DFT results

| Compound | Symmetry | Case | Functional | Volume [Å³/atom] |
|---|---|---|---|---|
| Dy9Mn7Au14 | I4mm | - | PBE | 21 |
| ordered Ge1.5Sn1.5N4 | Pm | uniaxial [001] strain of +2% | PBE | 15 |
| TiSnS2Se2 | P2/m | (100)-plane biaxial strain: -1% | optB88-vdW | 23 |
| Ga3ScO6 | R3 | - | PBE | 11 |